With HSE06-D3(BJ)//r2SCAN+rVV10, we obtain for the etch step (*N)2(*NH)Si(OCH3) + HF(g) + H2O(g) → (*N)2SiF(OCH3)···*NH2 + H2O(g) (HF adding across the Si-N back bond (to *NH), with H2O as the proton's relay) on (0001)-oriented β-Si3N4 covered by NH2 and NH species at respective areal densities of 6.0 and 6.0 per nm² (1.50 nm² surface cell) (remark: r2SCAN+rVV10 missed its lab check on barriers) an activation barrier (from the adsorbed state) of 1.34 eV and an overall barrier (largest rise from any state to a later one, desorption included) of 1.69 eV.
With r2SCAN+rVV10, we obtain for the reaction O-H* + O-Mn(C5H5)* → (O)2Mn* + CpH (later ligand exchange; following O-H* + MnCp2 → O-Mn(C5H5)* + CpH; the grafted Mn is bonded to one O and one OH of the surface) on amorphous SiO2 with 4.1 OH per nm² (1.45 nm² cell) (remark: this method missed its lab check on barriers; one patch of a glass that a learned potential made) an activation barrier of 0.60 eV, a reverse barrier (from the adsorbed products) of 0.56 eV and an overall barrier (largest rise from any state to a later one, desorption included) of 1.29 eV.
With HSE06-D3(BJ)//r2SCAN+rVV10, we obtain for the etch step (*Ge)GeF3 + H2O(g) → *GeH + GeF3(OH)(g) (H2O breaking the last Ge-Ge back bond) on (111) surface of germanium with every outermost atom terminated by a single hydrogen atom (1.25 nm² surface cell) (remark: r2SCAN+rVV10 missed its lab check on barriers) an activation barrier (from the adsorbed state) of 2.32 eV, a transition-state energy (relative to the separated reactants) of 2.05 eV, a reverse barrier (from the adsorbed products) of 1.55 eV and an overall barrier (largest rise from any state to a later one, desorption included) of 2.32 eV.
With HSE06-D3(BJ)//r2SCAN+rVV10, we obtain for the etch step PF3(g) → F (on 1 Ga) + PF2 (on 1 As) (PF3 breaking its P-F bond) on bare GaAs(110) (1.35 nm² cell) (remark: not checked against measurements) an activation barrier (from the adsorbed state) of 0.75 eV, a transition-state energy (relative to the separated reactants) of 0.18 eV, a reverse barrier of 0.31 eV and an overall barrier (largest rise from any state to a later one) of 0.75 eV.
Calculations on the reaction BH3 → BH2* + H* (dissociative adsorption) on adsorbate-free Rh(111) (0.99 nm² surface cell) with RPBE//r2SCAN+rVV10 (remark: r2SCAN+rVV10 missed its lab check on barriers; a higher saddle may lie on the way; a lower path may exist; its electronic state is in doubt; other bonds change too; r2SCAN+rVV10's magnetism here may be an artefact; the saddle covers only a later part of the step) yield an activation barrier (from the adsorbed state) of 0.00 eV and a transition-state energy (relative to the separated reactants) of -1.97 eV.
Calculations on the reaction CH3* + H* → CH4(g) (recombinative desorption) at two bonded surface atoms (Ga-CH3 and Sb-H) on otherwise bare GaAs(110) (1.35 nm² surface cell) with HSE06-D3(BJ)//r2SCAN+rVV10 (remark: r2SCAN+rVV10 missed its lab check on barriers) yield an activation barrier of 1.31 eV and a reverse barrier (from the adsorbed products) of 1.91 eV.
Calculations on the etch step CH2F2(g) → CH2F (on 1 O and 1 Sr) + F (on 2 Sr), with the surface's Ti-O and Sr-O parted (CH2F2 breaking its C-F bond) on bare (001) face of tetragonal-phase SrTiO3, terminated by a SrO plane (1.21 nm² surface cell) with rev-vdW-DF2//r2SCAN+rVV10 (remark: not checked against measurements) yield an activation barrier (from the adsorbed state) of 1.74 eV, a transition-state energy (relative to the separated reactants) of 1.27 eV and a reverse barrier of 3.54 eV.
With r2SCAN+rVV10, we obtain for the ligand transfer F* + GaCl3 → Cl* + GaFCl2, which hands Cl to a top Al atom (originally bonded to 3 O and 3 F) on fluorinated α-Al2O3(0001), with 15.3 F per nm² (1.37 nm² cell) (remark: this method missed its lab check on barriers; a surface atom is also pulled from its site) an activation barrier (from the adsorbed state) of 2.10 eV, a transition-state energy (relative to the separated reactants) of 1.71 eV and a reverse barrier (from the adsorbed products) of 0.10 eV.
Calculations on the reaction SiHCl* → Si* + HCl(g) (elimination from an adsorbed fragment; the group's Cl leaves with one of its own H atoms) bridging the two atoms of one dimer (Si and Si) on otherwise bare Si(001)-(2×1) (2.36 nm² surface cell) with r2SCAN+rVV10 (remark: not checked against measurements; a structure isn't fully relaxed; the path was followed in a higher electronic state; the products lie above the transition state; the saddle covers only part of the step) yield an activation barrier of 0.76 eV.
Calculations on the reaction Ga (adatom) + In (top layer) → Ga (top layer) + In (adatom) (an adatom's exchange into the top layer) on clean InN(11-20) surface (1.40 nm² surface cell) with rev-vdW-DF2//r2SCAN+rVV10 (remark: not checked against measurements) yield an activation barrier (largest rise from a minimum to a saddle) of 1.10 eV.
Calculations on the reaction Se-Se + HBr → Se-Br + H-Se of one molecule with one Se-Se bond in GeSe2 (amorphous) (averaged over 3 representative bonds) with r2SCAN on r2SCAN+rVV10 geometries (remark: barely checked against measurements; a learned potential made the glass; probably about 0.2 eV too low, to judge by coupled cluster on molecules; many such bonds gave no path; at some sites the attacked bond doesn't fully break) yield an activation barrier (from the molecule's lowest state beside the bond) of 1.45 eV.
With RPBE//r2SCAN+rVV10, we obtain for the reaction Cl* + H* → HCl (ligand's removal by adsorbed hydrogen; following HCl → Cl* + H*) on adsorbate-free Cu(111) (0.88 nm² surface cell) (remark: not checked against measurements) an activation barrier of 1.14 eV, a reverse barrier (from the adsorbed products) of 0.41 eV and an overall barrier (largest rise from any state to a later one, desorption included) of 1.14 eV.
With RPBE//r2SCAN+rVV10, we obtain for the ligand transfer F* + BCl3 → Cl* + BFCl2, which hands Cl to a top Ga atom (originally bonded to 5 F; already with 1 Cl in place of as many F) on fivefold-coordinated site on GaF3(01-12) (2.01 nm² surface cell) (remark: r2SCAN+rVV10 missed its lab check on barriers; other bonds change too) an activation barrier (from an intermediate) of 0.42 eV, a transition-state energy (relative to the separated reactants) of 0.27 eV and a reverse barrier (from an intermediate) of 0.33 eV.
Calculations on the reaction F* + H* → HF (ligand's removal by adsorbed hydrogen; following HF → F* + H*) on bare Al(111) (1.10 nm² cell) with RPBE//r2SCAN+rVV10 (remark: not checked against measurements) yield an activation barrier of 1.23 eV and a reverse barrier (from the adsorbed products) of 0.44 eV.
With r2SCAN+rVV10, we obtain for the ligand transfer F* + B(CH3)3 → CH3* + BF(CH3)2, which hands CH3 to a top Al atom (originally bonded to 5 F) on α-AlF3(11-20) (1.39 nm² cell) (remark: this method missed its lab check on barriers) an activation barrier (from the adsorbed state) of 0.47 eV, a transition-state energy (relative to the separated reactants) of -0.29 eV and a reverse barrier (from the adsorbed products) of 0.23 eV.
With HSE06-D3(BJ)//r2SCAN+rVV10, we obtain for the reaction OH* + H2O2 → OOH* + H2O (surface group's replacement) on hydroxylated β-Ga2O3(010), with 5.8 terminal OH and 5.8 bridging OH per nm² (1.37 nm² cell) (remark: not checked against measurements) an activation barrier (from the adsorbed state) of 0.44 eV, a transition-state energy (relative to the separated reactants) of -0.47 eV and a reverse barrier (from the adsorbed products) of 0.26 eV.
Calculations on the ligand transfer F* + SOCl2 → Cl* + SOFCl, which hands Cl to a top In atom (originally bonded to 3 O and 3 F) on fluorine-terminated bixbyite-type In2O3(111) with a F surface density of 3.4 nm⁻² (1.78 nm² surface cell) with rev-vdW-DF2//r2SCAN+rVV10 (remark: r2SCAN+rVV10 missed its lab check on barriers; a higher saddle may lie on the way; the barrier may be largely the molecule's release from another site; the reagent may bind far more strongly at the surface's O) yield an activation barrier (from the adsorbed state) of 1.23 eV.
Calculations on the reaction H2Se(g) → SeH* + H* (dissociative adsorption; SeH goes to the Al atom and H to the As atom) at two bonded surface atoms (bare Al and bare As) on clean AlAs(110) (1.36 nm² cell) with rev-vdW-DF2//r2SCAN+rVV10 (remark: r2SCAN+rVV10 missed its lab check on barriers) yield an activation barrier (from the adsorbed state) of 0.71 eV, a transition-state energy (relative to the separated reactants) of -0.30 eV and a reverse barrier of 0.96 eV.
With rev-vdW-DF2//r2SCAN+rVV10, we obtain for the reaction ZnEt* → Zn* + Et* (further dissociation; following ZnEt2 → ZnEt* + Et*; the grafted Zn is bonded to one O of the surface) on clean wurtzite ZnO(10-10) surface (1.34 nm² surface cell) (remark: not checked against measurements; a lower path may exist) an activation barrier of 2.12 eV and a reverse barrier of 0.14 eV.
Calculations on the reaction O-ZrCl3* + H2O → O-ZrCl2(OH)* + HCl (co-reactant's ligand exchange; following O-H* + ZrCl4 → O-ZrCl3* + HCl; the grafted Zr is bonded to one O and one OH of the surface) on amorphous HfO2 with a surface OH density of 6.7 nm⁻² (1.19 nm² supercell) with r2SCAN+rVV10 (remark: this method missed its lab check on barriers; a higher saddle may lie on the way; one patch of a glass that a learned potential made; the barrier may be largely the molecule's release from another site; the saddle may be that of another motion) yield an activation barrier (from the adsorbed state) of 1.19 eV, a transition-state energy (relative to the separated reactants) of 0.10 eV, a reverse barrier (from the adsorbed products) of 0.14 eV and an overall barrier (largest rise from any state to a later one, desorption included) of 1.50 eV.
With ωB97M-V//r2SCAN+rVV10, we obtain for the ligand transfer F* + Ga(CH3)3 → CH3* + GaF(CH3)2, which hands CH3 to a top Hf atom (originally bonded to 6 F) on a-HfF4 (1.39 nm² surface cell) (remark: r2SCAN+rVV10 missed its lab check on barriers; a higher saddle may lie on the way; one site of one small amorphous model) an activation barrier (from the adsorbed state) of 0.02 eV, a transition-state energy (relative to the separated reactants) of -0.88 eV and a reverse barrier (from the adsorbed products) of 0.05 eV.
With r2SCAN+rVV10, we obtain for the reaction Ti-O + CH3OH → Ti-OCH3 + H-O of one molecule with one Ti-O bond in TiO2 (amorphous) (at a typical 1.96 Å bond making Ti–O–Ti angles of 99° and 102°, target Ti bonded to 6 O, leaving O to 3 Ti) (remark: barely checked against measurements; a learned potential made the glass; other bonds change too; probably about 0.2 eV too low, to judge by coupled cluster on molecules; the search is unsure in glasses with a metal; includes the molecule's move from another atom, where it may react more easily; the attacked bond doesn't fully break) an activation barrier (from the molecule's lowest state beside the bond) of 3.75 eV.
Calculations on the reaction SiH2Cl2(g) + NH2* → NH(SiH2Cl)* + HCl(g) (exchange with a surface group; the molecule's Si atom gives one of its own H atoms to the leaving group, and takes the surface's) at a surface Ga atom on otherwise H-covered GaN(0001) (H on three top atoms in four, a neighbouring Ga bears H, 1.05 nm² cell) with rev-vdW-DF2//r2SCAN+rVV10 (remark: not checked against measurements; a barrierless path may exist; a higher saddle may lie on the way; other bonds change too; the products lie above the transition state; the saddle covers only a later part of the step; the surface rearranged as it relaxed) yield an activation barrier (from the start of the path) of 1.56 eV and a transition-state energy (relative to the separated reactants) of -0.35 eV.
Calculations on the reaction C2H5* + H* → C2H6(g) (recombinative desorption) at two bonded surface atoms (Ga-C2H5 and Sb-H) on otherwise bare GaSb(110) (1.58 nm² surface cell) with HSE06-D3(BJ)//r2SCAN+rVV10 (remark: r2SCAN+rVV10 missed its lab check on barriers) yield an activation barrier of 1.36 eV and a reverse barrier (from the adsorbed products) of 1.92 eV.
With rev-vdW-DF2//r2SCAN+rVV10, we obtain for the reaction C3H8(g) → CH(CH3)2* + H* (dissociative adsorption; CH(CH3)2 goes to the Al adatom and H to the N rest atom) at an adatom and the nearest rest atom (bare Al and bare N) on Al-adatom-stabilized clean AlN(000-1)-(2×2) surface (1.00 nm² surface cell) (remark: r2SCAN+rVV10 missed its lab check on barriers) an activation barrier (from the adsorbed state) of 1.03 eV, a transition-state energy (relative to the separated reactants) of 0.50 eV and a reverse barrier of 2.66 eV.
With rev-vdW-DF2 on r2SCAN+rVV10 geometries, we obtain for the reaction Si-N + HCl → Si-Cl + H-N of one molecule with one Si-N bond in amorphous Hf2Si2O5N2 (at the bond with the lowest transition state found) (remark: barely checked against measurements; a learned potential made the glass; probably about 0.2 eV too low, to judge by coupled cluster on molecules; the search is unsure in glasses with a metal; the molecule may have easier ways to react; the attacked bond doesn't fully break; includes the molecule's move from another atom, where it may react more easily) an activation barrier (from the molecule's lowest state beside the bond) of 0.52 eV.
Calculations on the etch step (*Ge)(*GeF)(*Si)SiF + H(g) → (*Ge)(*GeF)SiHF + *Si• (H• breaking the Si-Si back bond) on (100)-oriented Si0.5Ge0.5 with a 2×1 surface whose dimer atoms each carry one F (at a site with one Si that starts bonded to F at 1.59, Si at 2.35, Ge at 2.39 and Ge at 2.47 Å, whose 2.35 Å bond breaks, 1.22 nm² cell) with r2SCAN+rVV10 (remark: this method missed its lab check on barriers; for an etchant aimed at that atom, though a free one may go elsewhere; no saddle was found; one random arrangement of the alloy; semilocal DFT tends to lower or remove radicals' barriers) yield an activation barrier (from the start of the path) of 0.00 eV.
Calculations on the reaction O-Ti(OiPr)3* + H2O → O-Ti(OH)(OiPr)2* + iPrOH (co-reactant's ligand exchange; following O-H* + Ti(OiPr)4 → O-Ti(OiPr)3* + iPrOH; the grafted Ti is bonded to two O and one OH of the surface) on hydroxylated m-ZrO2(001) (7.5 bridging OH nm⁻²) (1.07 nm² supercell) with r2SCAN+rVV10 (remark: this method missed its lab check on barriers; a lower path may exist; the barrier may be largely the molecule's release from another site) yield an activation barrier (from the adsorbed state) of 1.47 eV, a transition-state energy (relative to the separated reactants) of 0.48 eV and a reverse barrier (from the adsorbed products) of 1.26 eV.
Calculations on the reaction PH3(g) → PH2* + H* (dissociative adsorption; PH2 goes to the Al atom and H to the Sb atom) at two bonded surface atoms (bare Al and bare Sb) on clean AlSb(110) surface (1.61 nm² surface cell) with HSE06-D3(BJ)//r2SCAN+rVV10 (remark: r2SCAN+rVV10 missed its lab check on barriers) yield an activation barrier (from the adsorbed state) of 1.46 eV, a transition-state energy (relative to the separated reactants) of 0.30 eV and a reverse barrier of 0.62 eV.
With RPBE//r2SCAN+rVV10, we obtain for the etch step CHF3(g) → CHF (on 1 Ni) + 2 F (each on 1 Al) (CHF3 breaking its C-F bond) on bare NiAl(110) surface (0.92 nm² surface cell) (remark: not checked against measurements; its electronic state is in doubt) an activation barrier (from the adsorbed state) of 1.23 eV, a transition-state energy (relative to the separated reactants) of 1.30 eV, a reverse barrier of 1.90 eV and an overall barrier (largest rise from any state to a later one) of 1.30 eV.
Calculations on the reaction Al (second layer) + Ge (top layer) → Al (top layer) + Ge (second layer) (direct exchange between the top two layers; the two bonded atoms swap places directly, with no adatom or vacancy to help) on clean Si(001)-2×1 terminated by a monolayer of Ge (2.36 nm² surface cell) with rev-vdW-DF2//r2SCAN+rVV10 (remark: not checked against measurements; the reference surface relaxed to a lower form) yield an activation barrier of 0.92 eV.